Computed values

[r2SCAN] InGaZnO₄ quenched into the amorphous state at 270 K ps⁻¹, In atom (bonded to 5 O; to 6 O without the defect; 3.82 Å from the defect) at interstitial H (charge -1; as a hydroxyl; nearest metals Ga at 2.5 Å, In at 2.7 Å, Zn at 3.0 Å, In at 3.4 Å and In at 3.5 Å) (remark: such values missed their lab check, which had only other elements; a learned potential made the glass; it may ionize in a larger cell; metals trap two of the electrons, and in HSE06 such forms are almost never as stable as charge +1): quadrupole coupling C_Q of ¹¹⁵In = 202 MHz, field-gradient asymmetry η = 0.72